In the lab, Mo3Fe2O8 (kamiokite, P63mc) shows a density of 6.02 g/cm³ (X-ray density from cell).
Task: estimate the r2SCAN+U result for Mo3Fe2O8 (space group R3m, No. 160).
Answer: density ρ 5.78 g/cm³ and ΔE vs. competing phases 192 meV per atom

Task: estimate the r²SCAN result for GaBeCr4Si2 (space group I4/mcm, No. 140).
Answer: density ρ 5.69 g/cm³, energy of cohesion 3.81 eV per atom and density of states at the Fermi energy 0.351 per eV per atom

Task: estimate the r²SCAN result for Nb6Hf3Se (space group Cmcm, No. 63).
Answer: density ρ 10.25 g/cm³, ΔE vs. competing phases 80 meV per atom, energy of cohesion 6.22 eV per atom and density of states at the Fermi energy 1.06 per eV per atom

In experiments on AgF2 (Pbca), the density is 5.942 g/cm³ (293 K).
Task: estimate the GGA-PBE result for AgF2 (space group Pa-3).
Answer: density ρ 5.76 g/cm³, ΔE vs. competing phases 53 meV per atom, energy of cohesion 2.71 eV per atom and density of states at the Fermi energy 0.40 per eV per atom

Q: What does r²SCAN give for SnNbTi (space group P63/mmc, No. 194)?
A: The density ρ is 7.81 g/cm³, the energy of cohesion is 5.11 eV per atom and the density of states at the Fermi energy is 0.85 per eV per atom.

Task: estimate the r²SCAN result for Eu2Li3KP3 (space group P-6m2, No. 187).
Answer: density ρ 3.83 g/cm³, ΔE vs. competing phases 7 meV per atom, energy of cohesion 3.24 eV per atom and density of states at the Fermi energy 0.75 per eV per atom

Task: estimate the r²SCAN result for MnCuTeI (space group I212121, No. 24).
Answer: density ρ 5.22 g/cm³ and energy of cohesion 3.03 eV per atom

Task: estimate the GGA-PBEsol result for AlPt2La (space group Cmcm, No. 63).
Answer: density ρ 11.50 g/cm³ and density of states at the Fermi energy 0.47 per eV per atom

Task: estimate the r2SCAN+rVV10 result for rubidium dititanate (space group C2/m, No. 12).
Answer: density ρ 3.91 g/cm³, ΔE vs. competing phases -2 meV per atom and energy of cohesion 5.81 eV per atom

Task: estimate the r2SCAN+rVV10 result for Zn3KCs2As3 (space group P-62m, No. 189).
Answer: density ρ 4.64 g/cm³, ΔE vs. competing phases 20 meV per atom and energy of cohesion 2.42 eV per atom

Q: What does r2SCAN+U give for Co2K2O5 (space group C2/m, No. 12)?
A: The density ρ is 3.10 g/cm³.

Task: estimate the r2SCAN+rVV10 result for Cu2PbCl6 (space group P21, No. 4).
Answer: density ρ 4.14 g/cm³, ΔE vs. competing phases 45 meV per atom and energy of cohesion 3.12 eV per atom